Computed values

formula  space group  case  theory  remark  result
ZnBa$_{2}$Si$_{3}$  Fmmm, no. 69  Cu$_{Zn}$, 1 in every 4 substituted  PBEsol  -  substitution energy E$_{sub}$ -0.07 eV
(1 0 1) Pt$_{3}$Mg$_{5}$ surface  I4/mcm, no. 140  11.7-Å-thick slab  PBEsol  -  surface energy 1.15 J m⁻²
(1 0 0) UAsTe surface  P4/nmm, no. 129  6.1-Å-thick slab  r2SCAN  doubtful: the cell isn't fully relaxed  density of electronic states g(E) within roughly 0.2 eV on either side of the Fermi level 0.709 states/eV per atom; spin polarisation in the vicinity of the Fermi level 75.56 %; highest spin magnetic moment among all atomic sites 2.597 Bohr magnetons
Sc$_{8}$Y  I4/mmm, no. 139  -  PET-OMat-S (machine-learned potential)  -  mean atomic volume 25.5 Å^3/atom